Computed values

Task: estimate the r²SCAN result for C bound to the Zr vacancy in zirconium silicide (ZrSi$_2$) (Cmcm) (C coordinated by 3 Si and 1 Zr).
Answer: minimum C-Si distance 1.83 Å, minimum C-Zr distance 2.30 Å and off-center displacement of C from the vacancy at the nearest ideal Zr site 1.60 Å

Q: What does RPBE//rev-vdW-DF2 give for MoH2Cp2 adsorbed on Mo(110) (remark: the same calculation in rev-vdW-DF2 missed its lab check on binding energies; an adsorbate's ring lies on the surface, and has nearly left its metal; some starts fell apart, so it may be short-lived)?
A: The ΔG$_{ads}$ (harmonic approximation, 200 °C, 10 Pa) is -1.13 eV, the ΔG$_{ads}$ (harmonic approximation, 300 °C, 10 Pa) is -0.85 eV and the ΔG$_{ads}$ (harmonic approximation, 400 °C, 10 Pa) is -0.58 eV.

Q: What does RPBE//r2SCAN+rVV10 give for the ligand transfer F* + AlCl(CH3)2 → Cl* + AlF(CH3)2, which hands Cl to a top Ni atom (originally bonded to 5 F) on (110)-oriented NiF$_2$ surface (simulation cell with a 1.20 nm² cross-section parallel to the surface) (remark: not checked against measurements)?
A: The energy of the lowest-energy bound state located relative to the separated reactants is -1.53 eV.

Q: What does r²SCAN give for a Zn atom (bonded to 4 O at 1.94 to 2.04 Å) in amorphous InGaZnO_x (In/Ga/Zn molar ratio 3/2/1) (defect-free, melt-quenched sample 6) (remark: such values missed their lab check; a learned potential made the glass)?
A: The C_Q(⁶⁷Zn) is -9.4 MHz and the electric-field-gradient (EFG) asymmetry η is 0.29.